Simulation summary

PBEsol gives Al5Ru12Zr9Cs2Sb2 [P-4m2, #115] a magnetic moment per atom of 0.00 μB/atom.
r2SCAN+rVV10 predicts that NaTi5O4 [R3m] (remark: the magnetic order is undecided) has a magnetic moment per atom of 0.06 μB/atom.
r²SCAN gives Sc6K2Se9 [P-31m, #162] a magnetic moment per atom of 0.00 μB/atom.
HSE06 gives ordered Hg0.5Zn0.5SnP2 [I-42m, #121] a magnetic moment per atom of 0.00 μB/atom.
r²SCAN gives MoTaSi2N5 [P-6m2, #187] a magnetic moment per atom of 0.00 μB/atom.
r²SCAN gives GePoO4 [I41/amd] a magnetic moment per atom of 0.00 μB/atom.
r²SCAN predicts that W7Ti2CsSi18N36 [P-6m2, #187] has a magnetic moment per atom of 0.01 μB/atom.
r2SCAN+rVV10 predicts that beta-copper(I) gallium oxide has a magnetic moment per atom of 0.00 μB/atom.
PBEsol gives Ru3TaC [Pm-3m, #221] a magnetic moment per atom of 0.00 μB/atom.
r2SCAN+rVV10 predicts that Ru4Ta8CsS2 [Cmcm, #63] (remark: the magnetic order is undecided) has a magnetic moment per atom of 0.09 μB/atom.
r²SCAN gives CaRh5P3 [P4/nmm] a magnetic moment per atom of 0.00 μB/atom.
r²SCAN predicts that Zr3La2N6 [C2/m, #12] has a magnetic moment per atom of 0.00 μB/atom.
r²SCAN gives Cu2Gd4O [I4/mmm, #139] (remark: the magnetic order is undecided) a magnetic moment per atom of 0.00 μB/atom.
PBEsol gives PdGe2 [Cmce] a magnetic moment per atom of 0.00 μB/atom.
r²SCAN predicts that InCd2Mg5TlSe8 [P2/m, #10] has a magnetic moment per atom of 0.00 μB/atom.
r²SCAN gives Al8F25 [P-42m] a magnetic moment per atom of 0.00 μB/atom.
r2SCAN+U predicts that ZrCu2Ce6O16 [Fddd, #70] has a magnetic moment per atom of 0.00 μB/atom.
HSE06 gives Zn2PCl [P41212] a magnetic moment per atom of 0.00 μB/atom.
r²SCAN gives Ag3As2O7 [P21/c, #14] a magnetic moment per atom of 0.08 μB/atom.
r²SCAN gives CsCa3Nb8O16 [P2/c] a magnetic moment per atom of 0.00 μB/atom.
r2SCAN+rVV10 gives NbZr2Te3 [P-62m, #189] a magnetic moment per atom of 0.00 μB/atom.
r2SCAN+U predicts that Ru2CuO6 [P-1, #2] (remark: the magnetic order is undecided) has a magnetic moment per atom of 0.00 μB/atom.
r2SCAN+rVV10 gives ordered Cs0.5K0.5InF3 [Pmn21, #31] a magnetic moment per atom of 0.00 μB/atom.
r2SCAN+rVV10 gives CsSiF5 [R3m, #160] a magnetic moment per atom of 0.00 μB/atom.
r²SCAN gives AlZrHf2C2 [P63/mmc, #194] a magnetic moment per atom of 0.00 μB/atom.
r2SCANh gives Cu16Zn8HfGe7S32 [P-4] a magnetic moment per atom of 0.00 μB/atom.
r²SCAN predicts that Mo7VGe6Si10 [Pmma, #51] has a magnetic moment per atom of 0.00 μB/atom.
HSE06 gives Mg3Zn15Ge2F40 [P1] a magnetic moment per atom of 0.00 μB/atom.
r²SCAN gives Ru2CaGe2 [Fddd, #70] a magnetic moment per atom of 0.00 μB/atom.
r²SCAN gives YNdCs2Te4 [P2/m, #10] (remark: 4f moments left out) a magnetic moment per atom of 0.00 μB/atom.
r²SCAN gives ZrHf3ScC2N3 [Cmmm, #65] a magnetic moment per atom of 0.00 μB/atom.
r²SCAN predicts that GaZn3 [P63/mmc, #194] has a magnetic moment per atom of 0.00 μB/atom.